DFT results

| Compound | Case | Theory | Remark | Transition level above valence band of 4H-SiC (+1/0) [eV] | Transition level above valence band of 4H-SiC (0/-1) [eV] |
|---|---|---|---|---|---|
| C_Si–H complex near the interface between SiO₂ and the polar faces of 4H-SiC | distance from interface 2 1.4 Å, within 4H-SiC, (0001̄) C-face in contact with SiO₂ | HISS | one site in one model; the same calculation in HSE06 missed its lab check | 1.78 | 3.33 |